First-principles data

Formula; Space group; System; Functional; Result
Ba31O31HBr; P1, no. 1; -; PBE0; mean atomic volume 21.4 Å³ per atom
ZnBeSnSiN4; Pc; -; DFT-r2SCAN; magnetic moment per atom 0.00 μB per atom
(0001) La2ON surface; R-3m, no. 166; -; DFT-r2SCAN; surface formation energy 1.14 J m⁻²
scandium palladium germanide Sc6Pd16Ge7; Fm-3m, no. 225; (100) face; DFT-r2SCAN; surface formation energy 1.47 J m⁻²